Computed values

- amorphous InGaZnO4 (cooled at 270 K/ps), In atom (bonded to 5 O at 2.01 to 2.17 Å), defect-free, quenched sample 2: HSE06 on r2SCAN geometries (remark: such values missed their lab check, which had only other elements; a learned potential made the glass; the sign means little, as η is near 1) ¹¹⁵In nuclear quadrupole coupling constant (C_Q) -193 MHz